Relaxed structures from a DFT study of the reaction Co(iPr-dad)2* → Co(iPr-dad)* + iPr-dad* on Si-terminated CoSi2(111) precovered with 16.1 Si per nm²

They can include metastable forms and reference structures, such as a clean host or a free molecule. Learned potentials proposed many of the starting structures, and made any amorphous part.

A slab (Co48Si120), relaxed in rev-vdW-DF2 with the first 72 atoms held:
168
Lattice="13.1029 0 0 -6.5515 11.3475 0 0 0 35" pbc="T T F"
Si 4.368 0 6
Si 10.919 0 6
Si 1.092 1.891 6
Si 7.643 1.891 6
Si -2.184 3.783 6
Si 4.368 3.783 6
Si 1.092 5.674 6
Si 7.643 5.674 6
Si -2.184 7.565 6
Si 4.368 7.565 6
Si -5.46 9.456 6
Si 1.092 9.456 6
Co 2.184 0 6.772
Co 8.735 0 6.772
Co -1.092 1.891 6.772
Co 5.46 1.891 6.772
Co 2.184 3.783 6.772
Co 8.735 3.783 6.772
Co -1.092 5.674 6.772
Co 5.459 5.674 6.772
Co -4.368 7.565 6.772
Co 2.184 7.565 6.772
Co -1.092 9.456 6.772
Co 5.459 9.456 6.772
Si 0 0 7.544
Si 6.551 0 7.544
Si 3.276 1.891 7.544
Si 9.827 1.891 7.544
Si 0 3.783 7.544
Si 6.551 3.783 7.544
Si -3.276 5.674 7.544
Si 3.276 5.674 7.544
Si 0 7.565 7.544
Si 6.551 7.565 7.544
Si -3.276 9.456 7.544
Si 3.276 9.456 7.544
Si 2.184 0 9.088
Si 8.735 0 9.088
Si -1.092 1.891 9.088
Si 5.46 1.891 9.088
Si 2.184 3.783 9.088
Si 8.735 3.783 9.088
Si -1.092 5.674 9.088
Si 5.459 5.674 9.088
Si -4.368 7.565 9.088
Si 2.184 7.565 9.088
Si -1.092 9.456 9.088
Si 5.459 9.456 9.088
Co 0 0 9.861
Co 6.551 0 9.861
Co 3.276 1.891 9.861
Co 9.827 1.891 9.861
Co 0 3.783 9.861
Co 6.551 3.783 9.861
Co -3.276 5.674 9.861
Co 3.276 5.674 9.861
Co 0 7.565 9.861
Co 6.551 7.565 9.861
Co -3.276 9.456 9.861
Co 3.276 9.456 9.861
Si 4.368 0 10.633
Si 10.919 0 10.633
Si 1.092 1.891 10.633
Si 7.643 1.891 10.633
Si -2.184 3.783 10.633
Si 4.368 3.783 10.633
Si 1.092 5.674 10.633
Si 7.643 5.674 10.633
Si -2.184 7.565 10.633
Si 4.368 7.565 10.633
Si -5.46 9.456 10.633
Si 1.092 9.456 10.633
Si 3.275 1.888 12.178
Si 9.826 1.888 12.178
Si -0.001 3.779 12.178
Si 6.551 3.779 12.178
Si 3.275 5.67 12.178
Si 9.826 5.67 12.178
Si -0.001 7.562 12.178
Si 6.551 7.561 12.178
Si -3.277 9.453 12.178
Si 3.275 9.453 12.178
Si -0.001 11.344 12.178
Si 6.55 11.344 12.178
Co 1.091 1.888 12.948
Co 7.643 1.888 12.948
Co 4.367 3.779 12.948
Co 10.918 3.779 12.948
Co 1.091 5.67 12.947
Co 7.643 5.67 12.948
Co -2.184 7.562 12.947
Co 4.367 7.562 12.947
Co 1.091 9.453 12.948
Co 7.643 9.453 12.948
Co -2.184 11.344 12.948
Co 4.367 11.344 12.948
Si 5.459 1.888 13.715
Si 12.011 1.888 13.715
Si 2.183 3.78 13.714
Si 8.735 3.78 13.715
Si -1.092 5.671 13.714
Si 5.459 5.671 13.715
Si 2.183 7.562 13.714
Si 8.735 7.562 13.715
Si -1.092 9.453 13.715
Si 5.459 9.453 13.715
Si -4.368 11.345 13.715
Si 2.183 11.344 13.715
Si 1.091 5.669 15.25
Si 4.367 7.56 15.25
Si 1.091 1.887 15.25
Si 7.643 1.887 15.251
Si 4.367 3.778 15.25
Si 10.919 3.778 15.25
Si 7.643 5.67 15.25
Si -2.184 7.561 15.25
Si 1.091 9.452 15.25
Si 7.643 9.452 15.25
Si -2.184 11.343 15.25
Si 4.367 11.343 15.251
Co 5.46 1.887 16.053
Co 12.011 1.887 16.053
Co 2.184 3.778 16.052
Co 8.735 3.778 16.053
Co -1.092 5.669 16.052
Co 5.46 5.67 16.053
Co 2.183 7.56 16.051
Co 8.735 7.561 16.053
Co -1.092 9.452 16.053
Co 5.459 9.452 16.053
Co -4.368 11.344 16.053
Co 2.184 11.343 16.054
Si 3.276 1.889 16.782
Si 9.828 1.888 16.782
Si 0 3.78 16.781
Si 6.552 3.78 16.782
Si -3.275 5.671 16.781
Si 3.276 5.671 16.781
Si 0 7.562 16.781
Si 6.552 7.562 16.782
Si -3.275 9.454 16.782
Si 3.276 9.453 16.781
Si 0.001 11.345 16.782
Si 6.552 11.345 16.782
Si 5.456 1.881 18.378
Si 12.007 1.881 18.378
Si 2.18 3.773 18.378
Si 8.731 3.773 18.378
Si -1.096 5.664 18.378
Si 5.455 5.664 18.378
Si 2.18 7.555 18.376
Si 8.732 7.555 18.378
Si -1.096 9.446 18.378
Si 5.456 9.446 18.378
Si -4.371 11.338 18.378
Si 2.18 11.338 18.378
Si 3.271 1.881 19.411
Si 9.823 1.881 19.412
Si -0.004 3.772 19.411
Si 6.547 3.772 19.411
Si 3.271 5.664 19.411
Si 9.823 5.663 19.411
Si -0.003 7.554 19.411
Si 6.547 7.554 19.411
Si -3.28 9.446 19.411
Si 3.271 9.445 19.41
Si -0.005 11.337 19.412
Si 6.547 11.337 19.411
